DFT results

unmodified molybdenum (110), ordered monolayer of the carboxylic acid C12H22O2 (R-COOH → RCOO* + ½ H2, R = undec-10-enyl), 4.09 molecules/nm², 2 per cell / rev-vdW-DF2 (remark: this kind of calculation missed its lab check; a carboxylate has bent over, and binds through its carbon too) / molecular layer thickness, taken as the vertical distance from the uncoated surface's top atom to the layer's top atom, H not counted 12.1 Å
adsorbate-free MgO(100), ordered monolayer of the alcohol C8H18O (R-OH → RO* + H*, R = octyl, H* on a surface anion), 3.25 molecules/nm², 2 per cell / rev-vdW-DF2 (remark: this kind of calculation missed its lab check; protons moved, so the layer isn't quite the equation's product) / molecular layer thickness, taken as the vertical distance from the uncoated surface's top atom to the layer's top atom, H not counted 7.8 Å
clean (001) surface of monoclinic ZrO2, ordered monolayer of the amine C12H27N (R-NH2 → RNH2*, R = dodecyl), 3.73 molecules/nm², 1 per cell / rev-vdW-DF2 (remark: this kind of calculation missed its lab check) / molecular layer thickness, taken as the vertical distance from the uncoated surface's top atom to the layer's top atom, H not counted 11.1 Å
clean rutile SnO2(110), ordered monolayer of the carboxylic acid C9H18O2 (R-COOH → RCOO* + H*, R = octyl, H* on a surface anion), 4.66 molecules/nm², 2 per cell / rev-vdW-DF2 (remark: this kind of calculation missed its lab check; sensitive to the slab's thickness; not every molecule is bonded to the surface; protons moved, so the layer isn't quite the equation's product) / molecular layer thickness, taken as the vertical distance from the uncoated surface's top atom to the layer's top atom, H not counted 10.0 Å